{"formula": "polar Pca2₁ HfO2 with cation-site fractions of 12.5% Ga and 12.5% Ta", "case": "fully relaxed Hf24Ga4Ta4O64 supercell, one special quasi-random structure", "xc": "HSE06 on r2SCAN+rVV10 geometries", "remark": "not checked against measurements", "calculated band gap (counting any defect levels) [eV]": 5.23}